Calculated properties

neutral Ir atom interacting with a neutral Au atom in vacuum, lowest-energy electronic solution found, head-on encounter, energy as ECM / scalar-relativistic CCSD(T) (remark: not checked against measurements) / distance of closest approach r0 at E = 300 eV: 1.023 Å
RhAl in Pm-3m / RPBE on rescaled r2SCAN geometries (remark: not checked against measurements) / bulk ballistic conductance per unit area along [011] at 300 K: 0.420 ×10¹⁵ S/m²
initially bare amorphous HfO2, after replacing 0.8 O per nm² by 2 F each, 1.20 nm² cell / r2SCAN+rVV10 (remark: from a provisional projection; one patch of a glass that a learned potential made) / mean ICOHP in the starting surface of the hafnium–oxygen back bonds that remain intact, surface Hf subsequently bonded to 1 added F: -4.65 eV / ICOHP_avg,after of retained Hf–O back bonds for surface Hf coordinated by 1 added F: -4.74 eV
amorphous-phase InGaZnO₄, Ga atom (bonded to 4 O; 2.81 Å from the defect) at an O vacancy holding one H (charge -1; as H on metal; the missing O was bonded to 2 In, 1 Ga and 1 Zn; nearest metals In at 1.6 Å, In at 2.0 Å, Zn at 2.2 Å, Ga at 3.3 Å and Ga at 3.4 Å) / LAK on r2SCAN geometries (remark: such values missed their lab check; a learned potential made the glass; metals trap two of the electrons, and in HSE06 such forms are almost never as stable as charge +1) / ⁷¹Ga C_Q: 24.4 MHz
zinc-blende SiGe, interstitial Si, an ordered alloy, charge 0, C1 symmetry, atom: the defect's Si, with 4 Si and 1 Ge as neighbours / r²SCAN / Einstein frequency along the stiffest axis (all other atoms fixed): 366 cm^-1 / ν̃_E (intermediate-stiffness axis, all other atoms fixed): 352 cm^-1 / lowest vibrational wavenumber from the single-atom partial Hessian (all other atoms frozen): 285 cm^-1
amorphous In-Ga-Zn oxide (In:Ga:Zn = 10:1:1), O atom (neighbours Ga at 1.84 Å (which has 3 O), In at 2.09 Å (5 O), In at 2.27 Å (6 O); 2.98 Å from the defect) at an O vacancy (charge +1; the missing O was bonded to 2 Ga and 1 Zn; nearest metals Ga at 1.8 Å, Ga at 1.9 Å, Zn at 2.1 Å, Ga at 3.2 Å and In at 3.5 Å) / r²SCAN (remark: not checked against measurements; a learned potential made the glass; it may ionize in a larger cell; this form is never the stable one in HSE06) / ¹⁷O isotropic hyperfine coupling constant: -44.2 MHz / principal ¹⁷O HFCC (smallest in magnitude): -32.3 MHz / ¹⁷O hyperfine principal value (intermediate in magnitude): -32.4 MHz / principal ¹⁷O HFCC (largest in magnitude): -67.8 MHz
reaction C6H6* → cyclo[CCHCHCHCHCH]* + H* on Si-terminated tetragonal MoSi2(112) precovered with 16.9 Si per nm², 1.24 nm² of surface per periodic cell / harmonic transition-state theory on rev-vdW-DF2 (remark: this method missed its lab check on clean surfaces' barriers; the surface itself rearranges; the layer rearranges into a lower form than its reference; the layer has a lower arrangement that the search missed; counts from the reactant's rearranged layer; the top may be too high, as its layer is in a higher form than the reactant's) / log10 of the rate constant of the forward reaction in s⁻¹ at 200 °C: -1.3 / log10 of the rate constant of the forward reaction in s⁻¹ at 300 °C: 1.1 / log10 of the rate constant of the forward reaction in s⁻¹ at 400 °C: 2.7 / common logarithm of the rate constant of the back reaction in s⁻¹ per site, at 300 °C and unit coverages: -6.8
the gas-phase reaction CoCl2(OH2) → CoCl2 + H2O / ωB97M-V//PBE0-D3(BJ) (remark: this method missed its lab check) / BDE at 298 K: 64.4 kJ/mol / reaction Gibbs free energy at 298 K and 1 bar: 32 kJ/mol / reaction Gibbs free energy at 500 K and 1 bar: 10 kJ/mol / reaction Gibbs free energy at 700 K and 1 bar: -12 kJ/mol
amorphous SiO₂ with an OH coverage of 4.1 nm⁻², etch step (*O)2SiF(OH) + HF(g) + HF(g) → (*O)SiF2(OH) + *OH + HF(g) (HF breaking the Si-O back bond, with a second HF as the proton's relay), Si site, starting bonds (Å): F 1.59, O 1.59, O 1.61, O 1.63, cell 1.45 nm² / ωB97M-V//r2SCAN+rVV10 with a CCSD(T) cluster correction (remark: r2SCAN+rVV10 missed its lab check on barriers; one patch of a glass that a learned potential made; one site of one small amorphous model; the reference surface relaxed to a lower form; the surface is metastable, as it has a lower form) / ΔE‡ relative to the adsorbed state: 1.08 eV / energy of the transition state relative to the isolated reactants: 0.02 eV / energy barrier of the back reaction from the adsorbed products: 0.93 eV
gaseous AlH3(py), name: trihydrido(pyridine)aluminium / binary-encounter-Bethe (BEB) theory on Hartree-Fock orbitals with an ωB97M-V threshold (remark: not checked against measurements) / total electron-impact ionization cross section at 10 eV: 0.119 Å² / total electron-impact ionization cross section at 12 eV: 1.06 Å² / total electron-impact ionization cross section at 15 eV: 3.00 Å² / total electron-impact ionization cross section at 20 eV: 6.30 Å² / total electron-impact ionization cross section at 30 eV: 11.2 Å² / total electron-impact ionization cross section at 50 eV: 15.0 Å²
Ge(111), with one H on each top Ge atom, etch step (*Ge)SiH2F + H2O(g) → *GeH + SiH2F(OH)(g) (H2O breaking the last Si-Ge back bond), 1.25 nm² cell / RPBE//r2SCAN+rVV10 (remark: not checked against measurements) / E_ads of the reactant (negative if bound): 0.11 eV / overall reaction energy (isolated reactants to isolated products): -0.78 eV / reaction energy from separated reactants to adsorbed products: -0.65 eV / desorption energy of the gas-phase product: -0.13 eV
polar orthorhombic (Pca21) Hf₀.₅Zr₀.₅O₂ with Gd on 6.25% of the cation sites and Ta on 6.25% of the cation sites, zero pressure, single Hf₁₄Zr₁₄Gd₂Ta₂O₆₄ SQS realization, uniform (no nucleation or domain walls) switching through the tetragonal phase / LDA (remark: not checked against measurements) / energy of the polarization-reversed state with respect to the starting state, for a fixed dopant arrangement: -4.6 meV per formula unit / spontaneous polarisation along c, taken as half the switched charge: 55.8 μC cm⁻²
P21/c ZrO₂ co-doped with 6.25% Gd and 6.25% Ga on the cation sublattice, charge-compensated by vacancies on 3.12% of O sites, stress-free, Zr₂₈Gd₂Ga₂O₆₂ SQS supercell, one configuration / LDA (remark: not checked against measurements) / shortest axis of the pseudocubic unit cell: 5.104 Å / intermediate-length cell edge in the pseudocubic setting: 5.150 Å / long-axis lattice parameter of the pseudocubic cell: 5.264 Å
the gas-phase dissociative electron attachment e⁻ + GaCl2(NEtMe) → GaCl2 + NEtMe⁻ / r2SCAN-D4//ωB97X-D3(BJ) (remark: not checked against measurements) / reaction threshold energy from thermochemistry at 0 K: 2.37 eV
neutral Fe atom interacting with a neutral Cd atom in vacuum, ΔE = E_pair − ΣE_atom, lowest electronic state identified / scalar-relativistic LDA (remark: not checked against measurements) / interatomic potential at 0.7 Å: 580.4 eV / interatomic potential at 0.8 Å: 344.4 eV / interatomic potential at 0.9 Å: 215.3 eV / interatomic potential at 1 Å: 138.9 eV / interatomic potential at 1.1 Å: 90.25 eV / interatomic potential at 1.2 Å: 58.80 eV
orthorhombic copper(II) sulphide, r2SCAN-relaxed structure, a < b < c / PBEsol / resistivity–mean free path product for transport along a, constant-λ approximation: 15.4 ×10⁻¹⁶ Ω m² / (ρ₀λ)_b, constant mean free path: 15.7 ×10⁻¹⁶ Ω m² / ρ₀λ product along c (constant mean free path approximation): 124 ×10⁻¹⁶ Ω m² / constant-mean-free-path ρλ (harmonic mean over the three principal axes): 22.0 ×10⁻¹⁶ Ω m²
wurtzite AlN with Ca on 8.33% of the cation sites and Si on 8.33% of the cation sites, (0001) film at +1% biaxial strain, one quasi-random Al40Ca4Si4N48 cell, single domain / r²SCAN (remark: the same calculation in r2SCAN+rVV10 missed its lab check) / piezoelectric charge constant d33,f of a clamped film, perpendicular to the film plane: 5.40 pm/V
zinc-blende boron nitride, interstitial N, charge -1, D2d symmetry, atom: the defect's N, with 1 N and 2 B as neighbours / r²SCAN / Einstein frequency along the stiffest axis (all other atoms fixed): 1282 cm^-1 / ν̃_E (intermediate-stiffness axis, all other atoms fixed): 1173 cm^-1 / lowest vibrational wavenumber from the single-atom partial Hessian (all other atoms frozen): 501 cm^-1
amorphous indium gallium zinc oxide with an atomic ratio of In:Ga:Zn = 4:2:3, In atom (neighbours O at 2.10, 2.13, 2.14, 2.28 and 2.37 Å; H at 1.91 Å; nearest metal Ga at 3.04 Å; 1.91 Å from the defect) at an O vacancy holding one H (charge -1; as H on metal; the missing O was bonded to 3 In and 1 Zn; nearest metals In at 2.2 Å, In at 2.2 Å, Zn at 2.3 Å, In at 2.3 Å and Ga at 3.2 Å) / LAK ΔSCF on r2SCAN geometries (remark: not checked against measurements; a learned potential made the glass; it may ionize in a larger cell; metals trap two of the electrons, and in HSE06 such forms are almost never as stable as charge +1; without the cell's charged background, about 0.2 eV higher per unit of positive charge) / In 3d binding energy relative to the average for indium in the defect-free film: 0.20 eV
dissociation of adsorbed MoF₆ into adsorbed MoF₅ and F on NH-precovered Mo(110) (10.7 NH per nm²), 1.12 nm² of surface per periodic cell / harmonic transition-state theory on r2SCAN+rVV10//rev-vdW-DF2 (remark: the same calculation in rev-vdW-DF2 missed its lab check on clean surfaces' barriers; any barrier to entering the layer is left out; DFT didn't follow the whole path; may be too fast, as any rise to the separated fragments isn't counted) / common logarithm of the reaction probability per surface collision from the gas phase at 300 °C, layer blocking not included: 0.0
freestanding ZrO₂ membrane with (112) faces and 8 cation layers, derived from the tetragonal P42/nmc polymorph, indexing cell: 3.6 × 3.6 × 5.2 Å, adsorbate: O (as peroxide), coverage per face: 3 O per 37 Å² cell / r2SCAN+rVV10 (remark: not checked against measurements) / cation Bader charge averaged over cation layer 1 on both sides (layer 1 = outermost): 2.64 e / cation Bader charge averaged over cation layer 2 on both sides (layer 1 = outermost): 2.65 e / cation Bader charge averaged over cation layer 3 on both sides (layer 1 = outermost): 2.70 e / cation Bader charge averaged over cation layer 4 on both sides (layer 1 = outermost): 2.68 e
amorphous TiO2 with 4.1 OH per nm², reaction O-H* + HfCl4 → O-HfCl3* + HCl at a full inhibitor layer of acetic acid (bound by AcOH + OH* → C2H3O2* + H2O; 4.1 per nm²), less one molecule per cell,, 1.46 nm² cell / rev-vdW-DF2//r2SCAN+rVV10 (remark: not checked against measurements; one patch of a glass that a learned potential made) / apparent barrier (transition state vs. separated reactants): -0.52 eV / ΔE‡ (from the adsorbed state): 0.49 eV / transition-state destabilization by the inhibitor (positive if raised), inhibited minus uninhibited surface at their respective best sites: 0.66 eV / reaction energy before product desorption, relative to the separated reactants: -0.68 eV / overall reaction energy, separated reactants to separated products: -0.37 eV
iPr-dad adsorbed on Co/Si-terminated CoSi(100) precovered with 15.4 Si per nm², 1.56 nm² cell, iPr-dad: 1,4-diisopropyl-1,4-diazabutadiene / r2SCAN+rVV10//rev-vdW-DF2 (remark: the same calculation in rev-vdW-DF2 missed its lab check on clean surfaces; the surface itself rearranges; an adsorbed state may be short-lived; the layer is metastable; the slab's lower magnetic state isn't used) / binding energy to the surface (negative if bound): -2.94 eV
interstitial hydrogen in amorphous indium gallium zinc oxide (In:Ga:Zn = 1:1:2), average for 3 sites where 1 Ga and 1 Zn surround the hydroxyl oxygen, Fermi energy at the conduction band edge, chemical potential set by ½H₂ / HSE06 (remark: a learned potential made the glass; not checked against measurements) / defect formation energy E^f[X^q] for q = +1: -0.77 eV
[Zn(HO₂)(H₂O)₅]⁺(aq) + HO₂⁻(aq) ⇌ [Zn(HO₂)₂(H₂O)₃](aq) + 2 H₂O, ligand, in any protonation state: peroxide / DLPNO-CCSD(T)/CBS//B3LYP-D4 plus ωB97M-V/SMD solvation with no outer waters (remark: the same calculation in ωB97M-V/SMD missed its lab check; the method's mean absolute error on like measurements is 9.5 log units) / common logarithm of the equilibrium binding constant at 25 °C: 11.5
alpha-Al2O3 in R-3c, Ca on Al's site, net spin 3 μB at charge +2 and 2 μB at charge +1 / HSE06 (remark: the spin is unsure; such energies were too low in their lab check) / vertical photoluminescence energy for electron capture at charge +2: 6.36 eV / Franck-Condon photoionization energy for hole release from charge +2: 1.76 eV
CCHCHCO adsorbed on Ru(0001) / RPBE//rev-vdW-DF2 (remark: the same calculation in rev-vdW-DF2 missed its lab check) / formation energy E_f with respect to gaseous CH₄, H₂O and H₂: 5.32 eV
nickel disilicide (NiSi₂) in Fm3̄m, no. 225, freestanding 0.62-nm-thick (111)-oriented thin film, 6 atomic layers, Si termination top and bottom, bulk-truncated d12(Si–Ni) = 0.78 Å, ordered Cl adatoms (8 nm⁻²) on the top face only / r²SCAN / separation of atomic planes 1 and 2 from the top after relaxation: 0.940 Å / separation of atomic planes 2 and 3 from the top after relaxation: 0.611 Å / separation of atomic planes 3 and 4 from the top after relaxation: 1.662 Å
β-Si₃N₄(0001) surface with 6.0 NH₂/nm² and 6.0 NH/nm², reaction N-SiH2(NEt2)* + N → N-SiH2(NEtCHMe)* + NH (hydrogen abstraction by a radical; following N-H* + SiH2(NEt2)2 → N-SiH2(NEt2)* + HNEt2; the grafted Si is bonded to one NH of the surface), calculated in a cell of 1.50 square nanometers / r2SCAN+rVV10 / saddle-point distance R(N···H) of the bond formed in the reaction: 1.26 Å / TS bond length of the scissile C-H bond: 1.41 Å / TS imaginary frequency (lower bound): 1342 cm^-1
initially bare NiAl(110), after adsorbing 17.3 Cl per nm², 0.92 nm² cell / r2SCAN+rVV10 (remark: a rebuilt layer, which a real surface needn't reach) / avg. Bader partial charge, added Cl on 1 Al: -0.80 e / average Cl-Al distance for added Cl with 1 bonded Al neighbors: 2.079 Å
gas-phase dissociation Sn(NEtMe)⁻ → Sn + NEtMe⁻ / ωB97M-V//ωB97X-D3(BJ) (remark: not checked against measurements; an atom's spin-orbit lowering may be too small) / 0 K dissociation energy: 2.50 eV
W (110), bare, reaction [S]* + Hf(NMe2)4 → NMe2* + [S]Hf(NMe2)3 (Hf(NMe2)4 = tetrakis(dimethylamido)hafnium) at a full inhibitor layer of butanethiol (bound by BuSH → C4H9* + S* + ½ H2; 2.7 per nm²), less one molecule per cell,, cell footprint 1.48 nm² / r2SCAN+rVV10 (remark: not checked against measurements) / overall reaction energy, separated reactants to separated products: 3.45 eV